First-principles data

SiGe in Cm | DFT-LDA | cell volume per atom: 20.6 A^3/atom
TaNi₆Al in P6₃/mmc | GGA-PBE | maximum spin magnetic moment on a single atom: 0.000 μ_B
Mg2SnZn2O5 in R3m | GGA-PBE | crystal density: 4.671 g/cm^3 | nearest-neighbor distance averaged over all atoms: 2.028 Å | lattice parameter a: 3.300 Å | lattice parameter c: 42.77 Å | Sn-site bond length averaged over the 4 nearest neighbours: 2.341 Å
hexagonal-diamond Ge, uniaxial strain ∥ [112̄0]: -0.75% | PET-OMAD-S (machine-learned potential) | softest optical mode frequency at q = 0 (negative if unstable): 59.58 cm⁻¹
Ag₅NiSn₂ in Pm | GGA-PBEsol | cell volume per atom: 17.1 A^3/atom
Fe₂PI in R3̄m | PET-OMat-S (machine-learned potential) | cell volume per atom: 16.3 A^3/atom
W₃Ge₂Si₄ in Fmm2, uniaxial strain ∥ [010]: +2.4% | SevenNet-l3i5 (machine-learned potential) | cell volume per atom: 14.4 A^3/atom
HgZnSe₂ in P3m1, -0.8% biaxial strain parallel to (0001) | r²SCAN | lattice parameter a: 4.137 Å | lattice parameter c: 34.84 Å | crystal density: 6.816 g/cm^3 | nearest-neighbor distance averaged over all atoms: 2.525 Å | shortest Hg–neighbor distance in the first coordination shell: 2.621 Å | first-shell Hg bond distance (max.): 2.647 Å
LaZn in Pm3̄m | r²SCAN | D(E) averaged from about 0.2 eV below to about 0.2 eV above EF: 0.999 states/eV per atom | avg. Fermi velocity vF: 4.094 10⁵ m/s
In₄TeSe₂S in P3m1 | PBE+D3(BJ) | softest optical mode frequency at q = 0 (negative if unstable): 19.41 cm⁻¹
Ge₂Bi₂Te₅ in Cm | GGA-PBE (remark: doubtful: the gap is so narrow that the bands may be inverted) | harmonic mean of the directional hole effective masses: 0.285 m_0
Ge₁₁Si in Cm, -0.5% biaxial strain parallel to (010) | GFN1-xTB (tight binding) | cell volume per atom: 24.1 A^3/atom
PbTiO3 in R3m, +1% uniaxial strain along [0001] | GW (G0W0 from PBE) | calculated Eg (direct): 3.831 eV
rhombohedral KNbO3 in R3m | r²SCAN | lattice parameter a: 5.680 Å | lattice parameter c: 6.985 Å | crystal density: 4.594 g/cm^3 [experimental value: KNbO3 (Amm2): density 4.59 g/cm³ (298 K)]
B2 NiAl in Pm-3m | r²SCAN | D(E) averaged from about 0.2 eV below to about 0.2 eV above EF: 0.392 states/eV per atom | avg. Fermi velocity vF: 7.491 10⁵ m/s
Ga₆PAs₅ in P3m1 | MACE-MPA-0 (machine-learned potential) | cell volume per atom: 23.2 A^3/atom